With HISS, we obtain for neutral hydrogen in an interstitial position in rhombohedral BaPbF₆ (barium lead fluoride) in R3̄m (supercell size: 24 atoms) a calculated occupied-unoccupied gap of 1.951 eV, a net spin magnetization integrated over the cell of 1 Bohr magnetons and a largest single-site spin moment (m_max) of 0.240 Bohr magnetons. With PBEsol, we obtain for antimony at the tellurium position (next to 6 Pb) in trigonal Pb₂CdSeTe₂ in P3m1 (1 out of 8) a calculated occupied-unoccupied gap of 0.000 eV. With LDA, we obtain for InGa4AlSb6 in Pm a calculated occupied-unoccupied gap of 0.022 eV. Calculations on bismuth at the tin position (next to 3 S and 3 Se) in trigonal Sn₂GeS₂Se₄ in P3m1 (1 out of 8) with r²SCAN+D3(BJ)-ATM yield a calculated occupied-unoccupied gap of 0.000 eV.